Computed values

According to DFT-PBEsol, RhCaGe in Pnma has a formation energy of -0.77 eV/atom.